Simulation summary

compound & case & functional & remark & result \\
\hline
In in place of one Ir atom 0.8 Å below the Si-terminated IrSi(011) surface & axes b < a < c, In relaxes off the site & rev-vdW-DF2 & this method missed its lab check on pure metals & substitution energy of In for Ir (In referenced to gas-phase InH$_{3}$ minus 3/2 H$_{2}$, Ir to solid Ir) -1.76 eV \\
gaseous GeH2Br2 & name: dibromogermane & ωB97M-V without VV10//ωB97X-D3(BJ) & not checked against measurements & mean static electronic polarisability 11.1 Å^3 \\
RP Ba$_{3}$Zr$_{2}$O$_{7}$ & (001) film at -2% biaxial strain, space group Ccce, the ideal Ruddlesden-Popper cell's axes a ≤ b & LDA & not checked against measurements & a 4.066 angstrom; lattice constant b 4.066 angstrom; lattice parameter c 21.897 angstrom; formula-unit volume 181.03 Å^3; avg. ∠M–X–M (X = anion linking MX₆ octahedra) 168.3 ° \\
the reaction CHNH* → HCN* + H* on Si/Ti-terminated C54-TiSi2(131) (axes a < b < c) & - & harmonic transition-state theory on RPBE//rev-vdW-DF2 & - & 200 °C forward rate constant, log10(k/s⁻¹) 3.7; 300 °C forward rate constant, log10(k/s⁻¹) 5.4; 400 °C forward rate constant, log10(k/s⁻¹) 6.5 \\
H$_{2}$/Co(0001) & - & rev-vdW-DF2 & - & minimum adsorbate–surface H–Co distance 1.61 angstrom; length of the H–H bond in the adsorbed state 0.90 angstrom \\
pristine Mo(110) & reaction Ru(EtCp)2 → C14H17Ru* + H* (by C-H scission; Ru(EtCp)2 = bis(ethylcyclopentadienyl)ruthenium) at a full inhibitor layer of trimethoxy(propyl)silane (bound by Si(nPr)(OMe)3 → SiC5H13O2* + CH2O* + ½ H2; 2.0 per nm²), less one molecule per cell,, 1.54 nm² cell, gas at 10 Pa & transition-state theory on r2SCAN+rVV10 & not checked against measurements; with estimated vibrations & Arrhenius activation energy of the reaction from the adsorbed state at 250 °C 0.07 eV; log10(ν / s⁻¹) of the reaction out of the adsorbed state at 250 °C 13.1; log10(k/s⁻¹) from the adsorbed state at 250 °C 12.4; log10(k$_{rev}$/s⁻¹) at 250 °C 1.5; log10 of the reaction probability per impingement at T = 250 °C 0.0 \\
transition state for the gas-phase protolysis reaction SiH2Cl2 + (CH3)2NNH2 → SiH2ClNHN(CH3)2 + HCl & on the singlet potential energy surface & ωB97X-D3(BJ) & - & magnitude of ν$_{imag}$ 126 cm^-1; Hirshfeld group charge Q of the atoms originating from the first reactant -0.27 e \\
gaseous CrOF4 & name: tetrafluorooxochromium & ωB97M-V without VV10//ωB97X-D3(BJ) & not checked against measurements & mean static electronic polarisability 6.40 Å^3 \\